{"formula": "HfOZr", "sg": "P2₁/c", "xc": "r²SCAN", "shear modulus μ [GPa]": 105, "modulus of elasticity [GPa]": 263}
{"formula": "Pt₆YZr", "sg": "P4/mmm", "xc": "r²SCAN", "volume [Å3/atom]": 16.7}
{"formula": "ZnBe3Se4", "sg": "I-42m", "case": "(110) surface", "xc": "r²SCAN", "E_surf [J/m^2]": 0.52}
{"formula": "ScInS3", "sg": "R3c", "xc": "DD-r²SCANH with spin-orbit coupling", "calculated VBM–CBM gap [eV]": 2.92}
{"formula": "Magnéli phase O₁₃V₇", "xc": "r²SCAN+U", "maximum local moment m_max [Bohr magnetons]": 1.35, "magnetization [T]": 0.52, "abs(P(EF)) [%]": 100, "min(E_non-FM) − EFM [meV per magnetic atom]": 5}
{"formula": "pyrite-type MgSe₂", "sg": "Pa3̄", "xc": "r²SCAN", "calculated density [g/cm^3]": 4.46, "decomposition energy ΔEd (compound minus competing phases) [meV per atom]": -12, "cohesive energy Ec [eV/atom]": 3.25}
{"formula": "Fe4AlSi3", "sg": "P4/mmm", "xc": "r²SCAN", "width of the transparency window above the lowest plasmon [eV]": 0.00, "spectral width of the hyperbolic region [eV]": 0.00, "chroma √(a*² + b*²)": 8, "L*": 75, "CIELAB a*": -6, "CIELAB yellow-blue coordinate b*": 4.6}
{"formula": "W₇Zr (111) surface", "sg": "P4/mmm", "xc": "r²SCAN", "E_surf [J/m^2]": 3.49}
{"formula": "AlGe₂La₂", "sg": "C2/c", "xc": "r²SCAN+rVV10", "calculated density [g/cm^3]": 6.16, "decomposition energy ΔEd (compound minus competing phases) [meV per atom]": 55, "cohesive energy Ec [eV/atom]": 4.88, "electronic DOS g(EF) [per eV per atom]": 0.48}
{"formula": "luzonite-type In₀.₂₅Ga₀.₇₅P", "xc": "HSE", "E_form [eV/atom]": -0.45}
{"formula": "ordered Mg₀.₅Zn₀.₅Te (100) surface", "sg": "P4̄m2", "xc": "r²SCAN", "E_surf [J/m^2]": 0.34}
{"formula": "In3Te2", "sg": "R-3m", "xc": "r²SCAN", "volume [Å3/atom]": 37.3}
{"formula": "MnFe4", "sg": "Fmmm", "xc": "r²SCAN", "maximum local moment m_max [Bohr magnetons]": 3.25, "magnetization [T]": 0.00, "abs(P(EF)) [%]": 0.00, "min(E_non-FM) − EFM [meV per magnetic atom]": -9}
{"formula": "BMn (010) surface", "sg": "Cmcm", "xc": "r²SCAN", "work function Φ [eV]": 3.66}
{"formula": "O₁₀Sn₄Ti", "sg": "P1̄", "xc": "HSE06 with spin-orbit coupling where it matters, averaged at 300 K, over all directions", "direction-averaged hole mass from HSE06 [m_0]": 1.71}
{"formula": "LiNbO3-type MgTiO3", "sg": "R3c", "xc": "r²SCAN", "BTE-calculated LTC along the a axis at 300 K using r2SCAN [W/mK]": 12.60, "lattice contribution to the thermal conductivity along b at 300 K (Boltzmann transport, r2SCAN meta-GGA) [W/mK]": 12.60, "c-axis κ_lat at 300 K from first-principles Boltzmann transport (r²SCAN) [W/mK]": 12.26, "phonon mean free path at 50% cumulative lattice thermal conductivity at 300 K (BTE, r2SCAN) [nm]": 31.9, "isotropic average of the lattice thermal conductivity tensor at 300 K without isotopic disorder (phonon Boltzmann equation, r2SCAN meta-GGA) [W/mK]": 12.65, "four-phonon contribution to the total scattering rate of heat-carrying phonons at 300 K (BTE, r2SCAN) [%]": 4.0, "experimental value": "MgTiO3 (R-3): thermal conductivity = 6.7 W/(m K) (ceramic, 298 K, 1.7% porosity), thermal conductivity = 7.53 W/(m K) (commercial dielectric ceramic grade)"}
{"formula": "FeO₃Ti", "sg": "P1̄", "xc": "r²SCAN+U", "remark": "with a line 98% as strong at 527 cm⁻¹", "ν of the most intense IR absorption [cm-1]": 283}
{"formula": "CdHg₂S₄Zn", "sg": "I4̄", "xc": "r²SCAN+rVV10", "calculated density [g/cm^3]": 6.19, "decomposition energy ΔEd (compound minus competing phases) [meV per atom]": 28, "cohesive energy Ec [eV/atom]": 2.63}
{"formula": "KO₄SrV", "sg": "P2₁2₁2₁", "xc": "r²SCAN+rVV10", "shear modulus μ [GPa]": 37, "modulus of elasticity [GPa]": 94}
{"formula": "NiO₃Sn", "sg": "R3̄", "xc": "r²SCAN+U", "calculated Kane energy EP of the lowest direct interband transition [eV]": 0.00, "calculated absorption onset relative to the band gap [eV]": 0.63, "birefringence at a wavelength of 589 nm": 0.019, "589 nm refractive index": 2.17}
{"formula": "Zr5AlPb2", "sg": "I4/mcm", "case": "(211) surface", "xc": "r²SCAN", "E_surf [J/m^2]": 1.59}
{"formula": "Th2N2Te", "sg": "I4/mmm", "xc": "r²SCANh", "remark": "without LO-TO splitting", "highest phonon wavenumber at q = 0 (without LO–TO splitting) [cm-1]": 545}
{"formula": "GeMoO4", "sg": "I41md", "xc": "Boltzmann equation in r²SCAN", "proportion of κL due to wave-like phonon tunnelling at 300 K (Boltzmann equation, r2SCAN) [%]": 2.38, "mean relative phonon linewidth at 300 K (r2SCAN) [%]": 1.2}
{"formula": "gamma-In₂Se₃", "xc": "r²SCAN+rVV10", "shear modulus μ [GPa]": 14, "modulus of elasticity [GPa]": 35}